First-principles data

V7Ru5 [Cmmm], (010) surface, 12.6 Å film | DFT-r2SCAN | E_surf: 2.60 J m-2
tetragonal AlNiSc₂ (110) [P4/mmm], thickness t = 6.8 Å | DFT (LDA) | density of electronic states g(E) within roughly 0.2 eV on either side of the Fermi level: 0.917 states/eV per atom
stillwellite-type BLaO₅Si [P3₁], neutral Cu interstitial, 24-atom supercell | DFT-r2SCAN (remark: doubtful: the result may have an error that comes from the set-up or the analysis) | largest local magnetic moment (spin contribution): 0.089 μB
Zr8C3N2 [C2/m], (110) surface, 11.1 Å film | DFT-PBEsol | E_vac − EF: 3.23 eV
tetragonal Fe₂MnNi₅Pt₂ [P4/mmm], Cu substituting for Ni (next to 4 Fe, 4 Ni and 4 Pt), 20% Cu doping | DFT-r2SCAN | density of electronic states g(E) within roughly 0.4 eV on either side of the Fermi level: 0.834 states/eV per atom | spin polarization ratio near the Fermi energy: -45.37 % | M_tot per cell: 12.71 μB | largest local magnetic moment (spin contribution): 3.640 μB
orthorhombic ordered InP₀.₇₅As₀.₂₅ [Pmm2], Sb substituting for As, 1 in every 4 substituted | DFT-r2SCAN | lattice parameter a: 4.229 Å | lattice constant b: 8.464 Å | c: 5.983 Å | average distance from the impurity site to the 4 nearest atoms: 2.766 Å | volumetric strain based on volume per atom: 1.369 %
KBiSTe [R3m], (11-20) surface, 8.6 Å film | DFT (LDA) | CBM depth below vacuum: 2.90 eV
tetragonal GeNiTi [P4/nmm], Nb substituting for Ti, 1 in every 8 substituted | DFT-r2SCAN | density of electronic states g(E) within roughly 0.4 eV on either side of the Fermi level: 0.558 states/eV per atom
monoclinic As₂Bi₃Ca₃PSe₃ [Cm] | AM05 | harmonic mean of the directional hole effective masses: 0.377 m_0
tetragonal Al₄CoCu₂Pt [I4/mmm] | DFT-PBEsol (remark: doubtful: two programs disagree under PBEsol) | n at 193 nm: 1.480
tetragonal CaSi₃Zn₄ [P4/mmm] | HSE12s | bulk modulus: 73 GPa
tetragonal Cs₂UO₄ (caesium uranate) [I4/mmm] | DFT-HSE06 | theoretical bandgap: 3.76 eV
TaMnTe2 [P21/c] | r2SCAN+D3(BJ) | wavenumber of the lowest-lying optical phonon at the Brillouin zone centre (negative if imaginary): 66.92 cm⁻¹
Ni5As2 [Ibam], (110) surface, 10.3 Å film | DFT-r2SCAN | E_vac − EF: 4.60 eV
tetragonal AuC₂Rb (110) [P4/mmm], thickness t = 9.5 Å | DFT (LDA) | ionization energy: 4.87 eV
tetragonal AuC₂K (110) [P4/mmm], thickness t = 9.0 Å | HSE12 | theoretical bandgap: 3.18 eV